First-principles data

| compound | symmetry | case | method | carbon-13 contact hyperfine coupling [MHz] | anisotropic ¹³C HFC A$_{aniso}$ (A∥ = A$_{iso}$ + 2A_aniso) [MHz] | Voronoi spin population of the atom [electrons] | site-projected net spin of s character (PAW sphere) [electrons] | p-projected spin magnetization within the atom's PAW sphere [electrons] |
|---|---|---|---|---|---|---|---|---|
| C | Fd-3m | Mn at a substitutional site, charge 0, spin 1/2, about D2d symmetry, nucleus: C with 4 C at 1.51 to 1.55 Å, 2.55 Å from the atom with the most spin, mean of 4 alike | hybrid DFT (HSE06) | 23.5 | 2.39 | 0.014 | 0.003 | 0.009 |